A15 Ti3Au
functional: r2SCAN meta-GGA
density: 8.61 g/cm³
energy above competing phases: -109 meV/atom
cohesive energy: 4.75 eV/atom
states at Fermi level: 0.86 per eV per atom

monoclinic Ni2FeO4 (nickel iron oxide) (C2/m)
functional: r2SCAN+U
formation energy: -1.24 eV/atom

rhombohedral TlLaSe2 (thallium lanthanum selenide) (R-3m)
functional: DD-r2SCANH with spin-orbit coupling
excess of the least direct gap over the band gap by DD-r2SCANH: 0.50 eV

AuCdSn3 (R-3m)
functional: DFT (PBEsol)
net magnetic moment: 0.00 μB/atom

cobaltite (cobalt sulfarsenide)
functional: HSE06 hybrid DFT
calculated band gap: 1.77 eV
experimental value: band gap 0.5 eV (cobaltite)

coesite-type BeF2 (C2/c)
functional: HSE06 hybrid DFT
calculated band gap: 10.81 eV

cubic Be2C (beryllium carbide) (Fm-3m)
functional: DFT (PBE)
bulk modulus: 202 GPa

monoclinic Tl2Al4Te9 (thallium aluminum telluride) (C2/m)
functional: r2SCAN+rVV10
formation energy: -0.46 eV/atom

Ca2FeO4 (P31m), double counting: following, kelvin: 600
functional: PBEsol+DMFT at 600 K
magnetic ions' share of the states at the poorer edge of that gap: 41 %

cubic ordered W0.5Mo0.5Cl3 (Fm-3m)
functional: r2SCAN+rVV10
net magnetic moment: 0.00 μB/atom

orthorhombic LiScSiO4 (Cmcm)
functional: r2SCAN meta-GGA
shear modulus: 83 GPa
Young's modulus: 209 GPa

hexagonal LiVO2 (lithium vanadium oxide) (P6_3/mmc)
functional: HSE06 hybrid DFT
calculated least direct gap: 2.08 eV

monoclinic Sr2(HSO4)2(SO4) (C2/c)
functional: r2SCAN+rVV10
density: 3.27 g/cm³
energy above competing phases: 32 meV/atom
cohesive energy: 4.73 eV/atom

hexagonal MgCo2NiB2 (magnesium cobalt nickel boride) (P6_222)
functional: r2SCAN meta-GGA
shear modulus: 78 GPa
Young's modulus: 209 GPa

LaHfN2 (P4/nmm)
functional: r2SCAN meta-GGA
density: 8.76 g/cm³
cohesive energy: 6.63 eV/atom
states at Fermi level: 0.24 per eV per atom

π-phase Mg3FeAl9Si5
functional: r2SCAN meta-GGA
density: 2.89 g/cm³
energy above competing phases: 32 meV/atom
cohesive energy: 3.71 eV/atom
states at Fermi level: 0.21 per eV per atom

triclinic La5Re2O11 (lanthanum rhenium oxide) (P1)
functional: r2SCAN meta-GGA
formation energy: -3.09 eV/atom

monoclinic Co2Cr2O7 (cobalt chromium oxide) (C2/m)
functional: r2SCAN+U
density: 4.49 g/cm³
energy above competing phases: 208 meV/atom

triclinic CoCr5O9 (cobalt chromium oxide) (P-1)
functional: r2SCANh
formation energy: -2.32 eV/atom

AlP3O9 (P21/c)
functional: DD-r2SCANH
excess of the least direct gap over the band gap by DD-r2SCANH: 0.00 eV

tetragonal CuInGeSe4 (I-4)
functional: r2SCAN+rVV10
density: 5.52 g/cm³
energy above competing phases: -7 meV/atom
cohesive energy: 3.54 eV/atom

hexagonal ScIr3B2 (scandium iridium boride) (P6/mmm)
functional: r2SCAN meta-GGA
density: 13.85 g/cm³
energy above competing phases: 57 meV/atom
cohesive energy: 6.98 eV/atom
states at Fermi level: 0.15 per eV per atom

BaBiCuS3 (Cmcm)
functional: r2SCAN meta-GGA
net magnetic moment: 0.00 μB/atom

hexagonal FeMoCl6 (iron molybdenum chloride) (P-62m)
functional: r2SCAN+U+rVV10
largest atomic moment: 4.03 μB
magnetisation: 0.00 T
lead of parallel spins over the best other order: -94 meV per magnetic atom

monoclinic CaBiMn2O6 (calcium bismuth manganese oxide) (P2_1/m)
functional: r2SCAN meta-GGA
largest atomic moment: 3.01 μB
magnetisation: 0.74 T
size of the spin polarisation at Fermi level: 100 %
lead of parallel spins over the best other order: 21 meV per magnetic atom

cubic Na2WTcO6 (sodium tungsten technetium oxide) (Fm-3m)
functional: r2SCAN+U
volume: 11.6 Å³/atom

orthorhombic Ac2ZrS5 (actinium zirconium sulfide) (Pbam)
functional: r2SCAN meta-GGA
formation energy: -2.28 eV/atom

monoclinic TiSi2O6 (C2/c)
functional: r2SCANh
calculated least direct gap: 5.73 eV
density: 2.65 g/cm³

tetragonal AgZnVO4 (silver zinc vanadium oxide) (I-4)
functional: r2SCAN meta-GGA
formation energy: -1.78 eV/atom

tetragonal Na2GeVO5 (P4/nmm)
functional: r2SCAN+U
volume: 12.4 Å³/atom

LiVCl3 (R-3)
functional: r2SCAN+U+rVV10
largest atomic moment: 2.48 μB
magnetisation: 0.00 T
lead of parallel spins over the best other order: -23 meV per magnetic atom

monoclinic CsNi(SeH)Se (P2_1/m)
functional: r2SCAN+rVV10
density: 4.45 g/cm³
energy above competing phases: 94 meV/atom
cohesive energy: 3.27 eV/atom